First-principles data

According to DFT (PBEsol), the (100) surface plane of HgZnSe$_{2}$ [Pna2$_{1}$] (film thickness 7.2 Å) has a computed band gap of 1.1 eV.
According to HSE06 hybrid DFT, Cu substituting for Cr in Ta2MoCrN4 [P-6m2] (1 in 4) has a density of states within about 0.4 eV of the Fermi level of 0.261 states/eV per atom, a spin polarisation near the Fermi level of 5.97 %, a net spin moment of the cell of 7.52 μB and a largest spin moment on one atom of 2.488 μB.
At the SevenNet-0 (machine-learned potential) level, Sc$_{3}$Hf$_{2}$Ti$_{3}$N$_{8}$ [C2/m] shows a shear modulus (Hill average) of 113.7 GPa, a Young's modulus (Hill average) of 296.9 GPa, a highest zone-centre vibration of the computed cell of 606.1 cm⁻¹, an energy of mixing from Sc3Hf5N8 and Sc3Ti5N8 in the R-3m structure of -3.599 meV/atom, a Poisson's ratio (Hill average) of 0.306 and a longitudinal speed of sound in a polycrystal of 7.545 km/s.
According to DFT (PBEsol), Ge substituting for Te (4-fold site) in Ga2Te5 [I4/m] (1 in 20) has a substitution energy of 0.4 eV.
According to DFT (PBEsol), the (10-11) surface of NiCu2 [P-3m1] (10.2 Å film) has a work function of 5.1 eV.
At the MS-PBEl level, the (10-10) surface of LaRhGa [P-62m] (12.3 Å film) shows a work function of 2.4 eV.
At the HSE06 hybrid DFT level, the (11$\bar{2}$0) surface plane of SrCaNF [R3m] (film thickness 5.4 Å) shows an ionization potential of 2.8 eV.
At the r2SCAN meta-GGA level, the (001) surface plane of Sc$_{2}$Ta$_{3}$C$_{4}$ [C2/m] (film thickness 13.7 Å) shows a mean distance to the nearest neighbour of 2.172 Å, a distance between the film's outermost nuclei of 12.17 Å and a shortest distance between two atoms of 2.121 Å.
At the PET-OMAD-S (machine-learned potential) level, the (001) surface plane of NbW [P4/nmm] (film thickness 6.5 Å) shows a surface energy of 2.8 J/m².
At the r2SCAN meta-GGA level, TiW3 [R-3m] shows a density of states within about 0.4 eV of the Fermi level of 0.792 states/eV per atom.
At the r2SCAN meta-GGA level, the (10$\bar{1}$0) surface plane of PdAu$_{3}$Cu$_{2}$In$_{3}$ [P$\bar{6}$2m] (film thickness 6.6 Å) shows a mean distance to the nearest neighbour of 2.705 Å, a distance between the film's outermost nuclei of 4.858 Å and a shortest distance between two atoms of 2.659 Å.
At the HSE06 hybrid DFT level, the (11$\bar{2}$0) surface plane of CoPt$_{2}$Ni$_{3}$ [P3m1] (film thickness 6.6 Å) shows a density of states within about 0.2 eV of the Fermi level of 0.198 states/eV per atom, a spin polarisation near the Fermi level of 24.01 % and a largest spin moment on one atom of 2.267 μB.
According to HSE06 hybrid DFT, Y$_{4}$SnSiS$_{2}$ [I$\bar{4}$m2] has a bulk modulus of 73 GPa.
According to r2SCAN meta-GGA, the (100) surface plane of Zn$_{4}$STe$_{3}$ [I$\bar{4}$2m] (film thickness 11.8 Å) has a surface energy of 0.7 J/m².
At the r2SCAN meta-GGA level, a neutral C interstitial in BaIr [P63/mmc] (32-atom cell) (remark: doubtful) shows a density of states within about 0.4 eV of the Fermi level of 0.533 states/eV per atom.
At the DFT (PBEsol) level, Ga$_{2}$BN$_{2}$P [Imm2] shows a bulk modulus of 175 GPa.